Computed values

Formula, Symmetry, System, Theory, γ_surf [J m-2]
Mn4Po3Se, I-42m, "(1 0 2) slab, no spin", r²SCAN, 0.34
Be3AlAsTe3, P3m1, (10-10) slab, r²SCAN+rVV10, 0.65